First-principles data

We ran LAK on r2SCAN geometries on an In atom (bonded to 5 O at 2.13 to 2.22 Å) in non-crystalline In-Zn oxide of metal composition In:Zn = 2:1 (defect-free quenched configuration #3) (remark: such values missed their lab check, which had only other elements; a learned potential made the glass; the sign means little, as η is near 1) and found that its ¹¹⁵In nuclear quadrupole coupling constant (C_Q) is -142 MHz.
When an In atom (bonded to 6 O; 2.60 Å from the defect) at interstitial H (charge +1; as a hydroxyl; nearest metals In at 2.5 Å, In at 2.5 Å, In at 2.6 Å, In at 2.9 Å and Ga at 3.0 Å) in non-crystalline In-Ga oxide of metal composition In:Ga = 2:1 is calculated with LAK on r2SCAN geometries (remark: such values missed their lab check, which had only other elements; a learned potential made the glass), the ¹¹⁵In nuclear quadrupole coupling constant (C_Q) is 279 MHz.
We ran r²SCAN on an In atom (bonded to 6 O; 2.61 Å from the defect) (the lower in coupling of 2 such) at interstitial H (charge -1; as a hydroxyl; nearest metals Zn at 2.5 Å, In at 2.6 Å, In at 2.6 Å, In at 2.7 Å and In at 3.1 Å) in non-crystalline In-Zn oxide of metal composition In:Zn = 5:1 (remark: such values missed their lab check, which had only other elements; a learned potential made the glass; it may ionize in a larger cell; metals trap two of the electrons, and in HSE06 such forms are almost never as stable as charge +1; includes a lasting rearrangement of the glass) and found that its ¹¹⁵In nuclear quadrupole coupling constant (C_Q) is -313 MHz and its quadrupolar asymmetry is 0.31.